Calculated properties

## Ag2 Ba1 S2(11-20) (P-3m1, trigonal), 8.8 Å thin film
PBEsol results
ionization energy: 4.13 eV

## Co8 Nb3 Ta1 (P-4m2, tetragonal), Ti substitutional on Nb (Ti_Nb) (next to 12 Co and 4 Nb), 1 out of 6
PW91 results
density of states N(E) averaged over approximately E_F ± 0.4 eV: 1.423 states/eV per atom

## Co1 Ni4(001) (C2/m, monoclinic), 10.5 Å thin film
PBEsol results
specific surface energy: 2.74 J m⁻²

## Ge2 Mn2 Th1(100) (I4/mmm, tetragonal), 4.0 Å thin film
PBEsol results
density of states N(E) averaged over approximately E_F ± 0.2 eV: 1.029 states/eV per atom
near-E_F spin polarization: -38.73 %
maximum local spin moment: 2.200 μ_B

## Bi1 Sb3 Se3 Te3 (Cm, monoclinic), As substitutional on Se (As_Se) (next to 3 Bi and 3 Sb), 1 out of 9
PBE+D3(BJ) results
computed energy gap between occupied and unoccupied states: 0.000 eV

## zinc-blende AlN(110), 9.3 Å thin film
LDA results
computed E_gap: 2.70 eV
experiment: bulk AlN (zincblende, F-43m): band gap = 5.4 eV (0 K)

## Cs2 O1 (R-3m, rhombohedral)
AM05 results
computed E_gap: 0.77 eV
experiment: band gap = 2.0 eV

## CoAg (P4/nmm)
PBEsol results
density of states N(E) averaged over approximately E_F ± 0.2 eV: 0.757 states/eV per atom
mean Fermi speed: 3.854 10⁵ m/s
near-E_F spin polarization: -57.53 %
shear modulus (VRH average): 55.03 GPa
VRH Young's modulus: 147.1 GPa
elastic stiffness c11: 237.9 GPa

## Al6 Ca4 O13 (I-43m, cubic), neutral O vacancy (V_O) (4-fold site), 46-atom host supercell
HSE06@PBE results
computed maximum bandgap in the neighbourhood of the Fermi energy: 3.761 eV
computed energy gap between occupied and unoccupied states: 1.952 eV

## rhombohedral Al4C3 (R-3m), N substituting for C (5-fold site), 1 in 12
PET-OMat-S (machine-learned potential) results
ΔE_sub: -2.08 eV

## Ir1 Mn3, (0001) surface slab, about 8 Å thick, with aluminum in place of the outermost manganese
PBEsol results
density of states N(E) averaged over approximately E_F ± 0.2 eV: 0.938 states/eV per atom

## Al1 N5 Sc4(100) (I4/m, tetragonal), 13.9 Å thin film
vdW-DF-C09 results
remark: doubtful: it includes the strain energy of another functional's geometry
specific surface energy: 2.21 J m⁻²